Computed values

At the r2SCAN level, Sr,Mo-codoped polar orthorhombic HfO₂ (Pca2₁) with 3.12% Sr and 3.12% Mo on the cation sites (zero stress, single Hf₃₀SrMoO₆₄ SQS, single domain, axis 1 ∥ long axis, axis 3 ∥ P (fluorite reference)) (remark: not checked against measurements) shows a piezoelectric constant e33 of -1.53 C/m², a piezoelectric constant e31 of -2.77 C/m², a piezoelectric constant e32 of -1.74 C/m², a piezoelectric constant e15 of -0.40 C/m² and a piezoelectric constant e24 of 0.68 C/m².